Computed values

At the LDA level, a sheet of GeSe (+3% biaxial strain in its plane) shows an electron affinity of 3.8 eV.
According to PBE, a nanosheet of Ge3S4Se2 (remark: doubtful) has an electron affinity of 5.5 eV.
According to PBE, a nanosheet of MoSe2 has an electron affinity of 3.9 eV.
At the HSE06@PBE level, a sheet of Al2SeS (+2% biaxial strain in its plane) (remark: doubtful) shows an electron affinity of 3.7 eV.
At the r2SCAN level, a nanosheet of Bi2Se2Te (under an in-plane biaxial strain of +1.6%) shows an electron affinity of 4.8 eV.
At the r2SCAN level, a nanosheet of GeSb2Te4 shows an electron affinity of 4.2 eV.
At the HSE06@PBE level, a nanosheet of MoS2 shows an electron affinity of 3.7 eV.
At the r2SCAN level, a sheet of GeS shows an electron affinity of 3.2 eV.
At the HSE06 level, a nanosheet of SSeW (remark: doubtful) shows an electron affinity of 3.1 eV.
According to HSE06, a sheet of In2SbF (remark: doubtful) has an electron affinity of 3.2 eV.
According to PBE, a nanosheet of GeInSbTe4 (at the lattice parameters of GeBiSbTe4) (remark: doubtful) has an electron affinity of 4.9 eV.
At the PBEsol level, a nanosheet of AlGaIn4Se3Te3 (under an in-plane biaxial strain of +0.75%) (remark: doubtful) shows an electron affinity of 4.0 eV.
According to LDA, a nanosheet of Sb2SnTe4 (under an in-plane biaxial strain of +1.5%) has an electron affinity of 4.5 eV.
According to PBEsol, a nanosheet of CdO2Pb has an electron affinity of 2.4 eV.
According to r2SCAN, a nanosheet of BiSbSnTe4 (remark: doubtful) has an electron affinity of 4.3 eV.
According to PBE, a nanosheet of Br4GaLi has an electron affinity of 4.9 eV.
According to PW91, a nanosheet of Cl4MgMn has an electron affinity of 4.4 eV.
According to r2SCAN, a nanosheet of GeSc2Te4 (remark: doubtful: this method may have relaxed the cell to another structure than the given one) has an electron affinity of 4.8 eV.
At the HSE06@PBE level, a nanosheet of Te2W (uniaxial strain ε_yy = -1.6%, y in-plane and ⊥ shortest lattice vector) (remark: doubtful: the step to a band edge, which was taken from another method's bands, may not hold here) shows an electron affinity of 3.1 eV.
According to PBE, a nanosheet of ordered Sn0.5Ge0.5Se1.25S0.75 (under an in-plane biaxial strain of +1.2%) (remark: doubtful) has an electron affinity of 5.4 eV.
According to PBEsol, a nanosheet of AlN has an electron affinity of 2.4 eV.
According to PBEsol, a nanosheet of InSb3Te6 (remark: doubtful) has an electron affinity of 4.7 eV.
At the r2SCAN level, a nanosheet of MoO8V2 (ε_xx = +1%, other strain components zero, x ∥ shortest lattice vector) (remark: doubtful) shows an electron affinity of 7.2 eV.
At the PBE level, a nanosheet of ordered Sn0.5Ge0.5S2 (at the lattice parameters of SnGeSe4) shows an electron affinity of 5.9 eV.